Crystal & Space group & Theory & Elastic shear modulus [GPa] & Elastic modulus [GPa] \\
\hline
NaLiBi$_2$Se$_4$ & R$\bar{3}$m, No. 166 & r2SCAN+rVV10 & 25 & 62 \\